First-principles data

compound; case; method; remark; log10 of the equilibrium fractional coverage by the intact molecule, ignoring reactions (250 °C)
NH2-covered SiO2(101) in the α-cristobalite phase with an areal density of 4.9 NH2/nm²; HfCl4 adsorbed, A = 1.63 nm², P = 10 Pa; transition-state theory on r2SCAN+rVV10; "not checked against measurements; the slab has a lower form; the surface is metastable, as it has a lower form"; 0.0